Calculated properties

## monoclinic Au5Ag2Ca4 in P2/m, monoclinic
r2SCAN results
field gradient Vzz (Ag): 10.6 ×10²¹ V/m²
field gradient's asymmetry (Ag): 0.33

## FeCo4Zn2 in Cmmm
r2SCAN results
field gradient Vzz (Fe): 0.37 ×10²¹ V/m²
field gradient's asymmetry (Fe): 0.65
field gradient Vzz (Zn): 1.63 ×10²¹ V/m²
field gradient's asymmetry (Zn): 0.46
quadrupole coupling size (Zn): 4.81 MHz
highest NQR line (Zn): 1.39 MHz

## monoclinic Ag2CsAtCl2 in P2_1/m, monoclinic
r2SCAN+rVV10 results
field gradient Vzz (At): 79.2 ×10²¹ V/m²
field gradient's asymmetry (At): 0.21

## TiCo6Si6 in P6/mmm
r2SCAN results
field gradient Vzz (Ti): -4.33 ×10²¹ V/m²
field gradient's asymmetry (Ti): 0.00
quadrupole coupling size (Ti): 25.8 MHz
highest NQR line (Ti): 5.54 MHz
field gradient Vzz (Co): -2.87 ×10²¹ V/m²
field gradient's asymmetry (Co): 0.81